Simulation summary

SrRuO3 [I4/mcm], +2% uniaxial strain along [110] / PET-OMat-S (machine-learned potential) / energy relative to the unstrained cell: 3.084 meV/atom / uniaxial stress, positive in tension: 3.787 GPa
TiTa [#65], +1.2% uniaxial strain parallel to [100] / EAM (force field) / energy relative to the unstrained cell: 0.558 meV/atom / uniaxial stress, positive in tension: 0.830 GPa
Sn7C [#215], biaxial ε∥ = -1.5%, (001) plane / GFN1-xTB (tight binding) / energy relative to the unstrained cell: -0.619 meV/atom / mean in-plane stress, positive in tension: 0.142 GPa
sodium bismuth disulfide (NaBiS2) [#166], biaxial ε∥ = +1.5%, (0001) plane / MACE-MPA-0 (machine-learned potential) / energy relative to the unstrained cell: 3.058 meV/atom / mean in-plane stress, positive in tension: 1.308 GPa
Mn3AgN [#115], biaxial ε∥ = -1%, (001) plane / MACE-MPA-0 (machine-learned potential) (remark: doubtful) / energy relative to the unstrained cell: 1.540 meV/atom / mean in-plane stress, positive in tension: -2.026 GPa
rutile titanium(IV) oxide, biaxial ε∥ = -2.4%, (100) plane / GFN1-xTB (tight binding) / energy relative to the unstrained cell: 8.393 meV/atom / mean in-plane stress, positive in tension: -6.031 GPa
InGaS2 [#187], biaxial ε∥ = +0.75%, (0001) plane / PBE+D3(BJ) / energy relative to the unstrained cell: 0.716 meV/atom / mean in-plane stress, positive in tension: 0.796 GPa
Hf2Zr3TiN6 [Cm], +0.5% biaxial strain in the (001) plane / PET-MAD-S 1.6 (machine-learned potential) / energy relative to the unstrained cell: 0.784 meV/atom / mean in-plane stress, positive in tension: 2.166 GPa
NiAl2 [#164], -2.4% uniaxial strain parallel to [0001] / PET-MAD-S 1.6 (machine-learned potential) / energy relative to the unstrained cell: 6.713 meV/atom / uniaxial stress, positive in tension: -6.622 GPa
rock-salt InN [Fm-3m], -1.5% biaxial strain in the (001) plane / MACE-MPA-0 (machine-learned potential) / energy relative to the unstrained cell: 5.620 meV/atom / mean in-plane stress, positive in tension: -4.824 GPa
PbSn4S5 [#139], biaxial ε∥ = +0.75%, (001) plane / PET-OMAD-S (machine-learned potential) / energy relative to the unstrained cell: 1.313 meV/atom / mean in-plane stress, positive in tension: 1.136 GPa
aluminium nitride (AlN) [#216], +0.75% uniaxial strain parallel to [111] / PET-OMat-S (machine-learned potential) / energy relative to the unstrained cell: 0.733 meV/atom / uniaxial stress, positive in tension: 2.979 GPa
TiSi2O6 [#5], biaxial ε∥ = +0.8%, (001) plane / PET-MAD-S 1.6+D3(BJ) (machine-learned potential) / energy relative to the unstrained cell: 0.350 meV/atom / mean in-plane stress, positive in tension: 0.488 GPa
WRuO4 [#113], biaxial ε∥ = +2%, (001) plane / PBEsol / energy relative to the unstrained cell: 11.65 meV/atom / mean in-plane stress, positive in tension: 8.686 GPa
GaTe, sheet, -0.75% uniaxial strain along a shortest lattice vector / SevenNet-0 (machine-learned potential) / energy relative to the unstrained cell: 0.317 meV/atom / uniaxial stress, positive in tension: -0.364 N/m
LiMg2 [P63/mmc], -1% uniaxial strain along [0001] / MEAM (force field) / energy relative to the unstrained cell: 0.253 meV/atom / uniaxial stress, positive in tension: -0.365 GPa
aluminum chloride oxide (AlOCl) [#59], +2% uniaxial strain parallel to [100] / PBE+D3 / energy relative to the unstrained cell: 3.120 meV/atom / uniaxial stress, positive in tension: 3.253 GPa
GaAl3O6 [#8], biaxial ε∥ = +0.75%, (001) plane / PET-MAD-S 1.6 (machine-learned potential) / energy relative to the unstrained cell: 1.353 meV/atom / mean in-plane stress, positive in tension: 2.955 GPa
SiC3 [P-4m2], +1.5% biaxial strain in the (001) plane / TPSS / energy relative to the unstrained cell: 6.356 meV/atom / mean in-plane stress, positive in tension: 8.344 GPa
RuNiSi2 [#4], uniaxial [001] strain of -3%, laterally clamped / PBEsol / energy relative to the unstrained cell: 13.85 meV/atom / uniaxial stress, positive in tension: -12.64 GPa
SnGeSe2, sheet, -1% uniaxial strain along a shortest lattice vector / PBE / energy relative to the unstrained cell: 0.325 meV/atom / uniaxial stress, positive in tension: -0.230 N/m
Cd3HgS3Se [P3m1], +2.4% shear strain between [1-100] and [11-20] / Stillinger-Weber (force field) / energy relative to the unstrained cell: 1.628 meV/atom / shear stress: 0.838 GPa
HfTiNbN3 [#164], +3% uniaxial strain parallel to [0001] / PET-OMat-S (machine-learned potential) / energy relative to the unstrained cell: 7.677 meV/atom / uniaxial stress, positive in tension: 7.688 GPa
SnSi2Ge3 [#119], biaxial ε∥ = +1.5%, (001) plane / PBEsol / energy relative to the unstrained cell: 3.798 meV/atom / mean in-plane stress, positive in tension: 1.766 GPa
InGaNAs [#6], biaxial ε∥ = -0.5%, (001) plane / MACE-MPA-0 (machine-learned potential) / energy relative to the unstrained cell: 0.365 meV/atom / mean in-plane stress, positive in tension: -0.601 GPa
Ga4NPAs2 [#82], biaxial ε∥ = +2%, (001) plane / GFN1-xTB (tight binding) / energy relative to the unstrained cell: 4.920 meV/atom / mean in-plane stress, positive in tension: 1.900 GPa
Cu2AlGaO4 [#164], under biaxial strain of -3% in the (0001) plane, other dimensions fixed / PBE / energy relative to the unstrained cell: 23.60 meV/atom
RuCuAl4 [P4/mmm], +2% biaxial strain in the (001) plane / MACE-MPA-0 (machine-learned potential) / energy relative to the unstrained cell: 9.815 meV/atom / mean in-plane stress, positive in tension: 4.569 GPa
barium iron tantalate (Ba2FeTaO6) [#123], +1.2% uniaxial strain parallel to [100] / MACE-MPA-0 (machine-learned potential) (remark: not the ground state) / energy relative to the unstrained cell: 1.273 meV/atom / uniaxial stress, positive in tension: 2.398 GPa
Hf2Zr3C5 [#166], biaxial ε∥ = -1%, (10-10) plane / PET-OMat-S (machine-learned potential) / energy relative to the unstrained cell: 3.885 meV/atom / mean in-plane stress, positive in tension: -4.969 GPa
TiZr2Al [#166], +0.8% uniaxial strain parallel to [11-20] / EAM (force field) / energy relative to the unstrained cell: 0.197 meV/atom / uniaxial stress, positive in tension: 0.391 GPa
W2Mo2S7Se, two-dimensional (2D) nanosheet, in-plane strain: +2%, biaxial / Stillinger-Weber (force field) / energy relative to the unstrained cell: 9.741 meV/atom / mean in-plane stress, positive in tension: 2.601 N/m